Computed values

1. CsW3O9 (P6/mmm, no. 191), -0.5% [0001] uniaxial strain: DFT-PBE DOS near EF (about ±0.4 eV) 0.122 states/eV per atom
2. CoIrNi2Si8 (R-3m), -2% uniaxial strain along [0001]: DFT-PBEsol DOS near EF (about ±0.4 eV) 0.210 states/eV per atom, strain energy 4.376 meV/atom, uniaxial stress (tension positive) -5.433 GPa